First-principles data

Crystal  Space group  System  Theory  Work function [eV]
InAl5  C2/m  (010) surface, 13.6 Å film  PBE  4.26